Computed values

[r²SCAN+rVV10] m-HfO2(-111)-supported Ag_3 cluster (bare support), most stable structure located, not reacted with the substrate (remark: this method missed its lab check): energy gain per atom on clustering of isolated adatoms (positive if clustering is favorable) = 0.82 eV, energy to remove one atom from the cluster as an isolated adatom = 0.76 eV, energy per metal atom referenced to the bulk phase of the metal = 1.37 eV, energy released per atom on forming the adsorbed cluster from free gas-phase atoms (positive if exothermic) = 1.80 eV
[B3LYP-D4/C-PCM] intermediate in the aqueous oxidation of the Si-Ge bond of SiH(GeH3)2-GeH3 (a cluster model of SiGe) by peracetic acid, 3 further explicit waters, etchant at 1 mol/L, multistep oxidation; at this point: adduct: r(Si–Ge_leaving) = 2.392 Å, length of the new Si-O bond = 2.029 Å, ∠(new ligand–central atom–leaving group) = 92 °
[PBEsol on HSE06 geometries] interface model of monoclinic HfO2(001) on a-SiO2, O vacancy with 2 La in place of 2 Hf beside it (charge -1; spin moment 1 μB; 0.9 Å into the monoclinic HfO2 from the interface; nearest its centre are La at 1.8 Å, La at 1.9 Å and O at 2.3 Å) in a stack (remark: atoms' shifts narrowly missed their lab check; one small model of the interface; includes a wider rearrangement of the stack): initial-state O 1s core-level shift (CLS) in binding energy due to the defect for a single atom at 3.0 Å from its centre (lower in value of 2 inequivalent sites there) = -0.32 eV, defect-induced chemical shift of the oxygen 1s binding energy (initial state, one atom, higher-valued of 2 environments at 3.0 Å from the defect centre) = 0.19 eV, defect-induced Si 2p BE shift in the initial-state approximation (one atom, 3.0 Å from the defect center) = -0.72 eV, defect-induced O 1s BE shift in the initial-state approximation (one atom, 3.2 Å from the defect center) = -0.31 eV, defect-induced O 1s BE shift in the initial-state approximation (one atom, 3.3 Å from the defect center) = -0.53 eV, defect-induced Si 2p BE shift in the initial-state approximation (one atom, 3.4 Å from the defect center) = -0.09 eV
[rev-vdW-DF2] amorphous SiO2 surface model (OH coverage = 4.1 nm⁻²), band of the O-H stretch of weakly hydrogen-bonded OH bonded to Si (the higher in wavenumber of 2 such; one mode per cell) at the reacting site before the step O-H* + O-MoCl4* → (O)2MoCl3* + HCl (earlier: MoCl5 binds at O-H and loses Cl as HCl), 1.5 nm² per periodic cell (remark: one small patch, and a learned potential made the glass): mean length of the bonds involved in the stretch = 0.975 Å
[r2SCAN] InAs (F-43m) with 6.25% of the In atoms replaced by Sn (1.1×10²¹ cm⁻³), periodically arranged neutral impurities, cell dimensions from r2SCAN+rVV10 for the undoped crystal, no spin-orbit interaction (remark: not checked against measurements): E_V(doped) − E_V(undoped) with the host cores aligned = -0.071 eV, spectral weight retained by the valence band edge = 99 %, Sn character of the VBM = 1.0 %, shift of the conduction band minimum on doping, referenced to the host atomic cores = -0.160 eV, retained spectral weight at the conduction band minimum (CBM) = 97 %, Sn share of the CB edge = 3.9 %
[optB88-vdW//rev-vdW-DF2] reaction Ta((CH3)3CN)(N(CH3)2)(NH)* → Ta((CH3)3CN)(N(CH3)2)* + NH* on N-terminated ε-TaN(10-11) (remark: the same calculation in rev-vdW-DF2 missed its lab check): reaction barrier measured from the adsorbed reactant = 1.03 eV
[HSE06 on r²SCAN geometries] amorphous InGaZnO4 with a low mass density of 5.24 g cm⁻³, O atom (bonded to 2 In and 2 Zn; 2.77 Å from the defect) at an O vacancy holding two H (charge 0; as two H on metals; the missing O was bonded to 2 In and 2 Zn; nearest metals Zn at 2.1 Å, In at 2.2 Å, Zn at 2.6 Å, In at 3.2 Å and Ga at 3.4 Å) (remark: such values missed their lab check; a learned potential made the glass; includes a lasting rearrangement of the glass): nuclear quadrupole coupling constant C_Q of ¹⁷O = 2.45 MHz
[r2SCAN] Cu at an Ru site in a-Ru70Ta30, mean across local environments, one per site (remark: not checked against measurements; a learned potential made the glass): E_sub with μ_Cu and μ_Ru set to the bulk elements = 0.35 eV
[r²SCAN+rVV10//rev-vdW-DF2] SiCl2CH2CHCH2* → CH2CHCH2* + SiCl2* step on the Si-terminated IrSi(011) surface, indexed with b < a < c (remark: not checked against measurements): reaction energy for separately adsorbed reactants and products = -0.41 eV
[r²SCAN on HSE06 geometries] alpha-Al2O3 (space group No. 167), Zn_Al defect, charge 0, spin 1/2, about C1 symmetry, nucleus: O with 3 Al at 1.85 to 1.96 Å and 1 Zn at 1.92 Å, 3.94 Å from the atom with the most spin: e²qQ/h for ¹⁷O = -4.19 MHz, net unpaired spin inside the atomic Voronoi polyhedron = 0.172 electrons
[r²SCAN+rVV10//rev-vdW-DF2] the reaction CH2NH* → CH2* + NH* on Ni(111) (remark: not checked against measurements): reaction energy for separately adsorbed reactants and products = -0.37 eV
[transition-state theory on PBE0-D3(BJ)] gas-phase reaction NiHI → Ni + HI (remark: not checked against measurements; the saddle lies below the separated products; spin-orbit coupling is treated only roughly; a ground state's spin is unsure): log10 of the high-pressure-limit rate constant in s⁻¹ at 200 °C = -6.8, log10 of the high-pressure-limit rate constant in s⁻¹ at 300 °C = -3.0, log10 of the high-pressure-limit rate constant in s⁻¹ at 400 °C = -0.4
[PBEsol ΔSCF on r²SCAN+rVV10 geometries] clean (100) surface of silicon with p(2×2) ordering of buckled dimers, surface Si atom (bonded to 3 Si, and to Cl of the adsorbate; 0.3 Å below the adsorbate-free surface's top heavy atom; one of 2 alike) beside intact adsorbed SOCl2, adsorption density 0.85 nm⁻² (remark: its lab check passed, but had no case like this; at best metastable, as a reacted form is lower; a bond of the surface opens): silicon 2p3/2 ionisation energy referred to the adsorbate-free surface's vacuum level after calibration against a single measured line = 105.15 eV, ΔBE(Si 2p3/2) vs. the substrate peak = 0.81 eV
[ωB97M-V/SMD//B3LYP-D4 with no outer waters] monoanion [Au(C3H3O4)(OH)]⁻ in water solution, linear, singlet, ligand bound by 1 carboxyl O, protonated at carboxyl O; ligand, in any protonation state: malonate: Wiberg index of the gold–carboxyl oxygen bond = 0.31, Au-OH bond order (Wiberg) = 0.46
[ωB97M-V//ωB97X-D3(BJ)] removal of one hydrogen atom from an isolated CF3CH2CF3 molecule to leave CF3CHCF3, parent molecule: 1,1,1,3,3,3-hexafluoropropane (remark: not checked against measurements): energy required to break the bond at T = 0 K = 4.48 eV
[r²SCAN+rVV10//rev-vdW-DF2] cubic CoSi (space group No. 198), (301) face, outer planes as cut: Co/Co/Co/Co at depths of 0.0/0.2/0.3/0.5 Å (remark: not checked against measurements): electron work function = 4.43 eV; vs lab value: CoSi (P213): work function 4.87 eV (polycrystal)
[a collision-limit estimate on ωB97M-V//PBE0-D3(BJ)] gas-phase reaction Pd(OAc)2 → Pd(OAc) + OAc (remark: not checked against measurements): upper-bound log10 k(p→∞) at 200 °C, with k in s⁻¹ = -15.7, upper-bound log10 k(p→∞) at 300 °C, with k in s⁻¹ = -9.3, upper-bound log10 k(p→∞) at 400 °C, with k in s⁻¹ = -4.8
[RPBE + dilute-defect thermodynamics] tetragonal Al4Ca (space group No. 139), 0.2 atomic percent excess aluminum (remark: the same calculation in r2SCAN missed its lab check on diffusion in compounds; a lower path may exist): c-axis effective activation energy for diffusion mediated by Ca interstitials at 300 °C, E_f + E_m = 5.28 eV
[HSE06-D3(BJ)//r²SCAN+rVV10] gaseous AlF2I (remark: only r2SCAN+rVV10 has a lab check's verdict): E(dimer) − 2E(monomer), per dimer = -1.97 eV
[HSE06 ΔSCF on r²SCAN geometries] amorphous In-Ga-Zn oxide (In:Ga:Zn = 1:1:4), O atom (neighbours Zn at 1.93 Å (which has 4 O), Zn at 1.96 Å (4 O), Zn at 1.98 Å (3 O), Zn at 2.01 Å (4 O); 2.6 Å from the defect) at an O vacancy holding one H (charge +1; as H on metal; the missing O was bonded to 1 In and 3 Zn; nearest metals Zn at 1.7 Å, Zn at 1.9 Å, In at 2.2 Å, Zn at 2.5 Å and Ga at 3.6 Å) (remark: not checked against measurements; a learned potential made the glass; without the cell's charged background, about 0.2 eV higher per unit of positive charge): O 1s BE shift vs. mean O BE of the defect-free film = 0.11 eV
[ωB97M-V without VV10//ωB97X-D3(BJ)] gaseous SiMe(NC4H8), name: methyl(pyrrolidino)silicon: net dipole moment = 2.38 D
[optB88-vdW//rev-vdW-DF2] CNH(ads) → CN(ads) + H(ads) on the Cu(111) surface (remark: the same calculation in rev-vdW-DF2 missed its lab check): reaction barrier measured from the adsorbed reactant = 0.99 eV
[r²SCAN+rVV10] one Co atom on free-standing monolayer h-BN with a four-atom hole (one N and its three neighbours), where it lands: Bader charge of Co = 1.20 e, Hirshfeld moment on Co = 1.74 μB, total spin moment of the cell = 3 μB, d_min(Co–N) = 1.73 Å
[RPBE] Cu/ZrN/Cu trilayer of fcc Cu(111) and rock-salt ZrN(001), the ZrN being 4 atomic planes thick, bottom/middle/top, coincidence cell of 15:8:15 surface cells, strained by ≤ 1.7%, parallel close-packed rows, top and bottom leads aligned (remark: the same calculation in r2SCAN missed its lab check; an idealized interface): thermodynamic work of adhesion, upper copper on ZrN = 1.00 J/m2